First-principles data

We ran DFT (r2SCAN) on K2Au (Pnma) and found that its magnetic moment is 0.00 μB per atom.
We ran DFT (r2SCAN) on orthorhombic Sr2Pt2Be (Immm) and found that its magnetic moment is 0.00 μB per atom.
We ran DFT-PBE on Ti3MoC4 (I4/mmm) and found that its magnetic moment is 0.00 μB per atom.
When orthorhombic Re3BeAlSi4 (Imm2) is calculated with hybrid DFT (HSE06), the magnetic moment is 0.00 μB per atom.
When tetragonal YRuSbO (P4/nmm) is calculated with DFT (r2SCAN), the magnetic moment is 0.00 μB per atom.
We ran r²SCAN+D4 on WTe2 (P-6m2) and found that its magnetic moment is 0.00 μB per atom.
We ran hybrid DFT (HSE06) on hexagonal Rb3Bi (P63/mmc) and found that its magnetic moment is 0.00 μB per atom.
We ran DFT (r2SCAN) on trigonal Sr2AcN2Cl (P-3m1) and found that its magnetic moment is 0.00 μB per atom.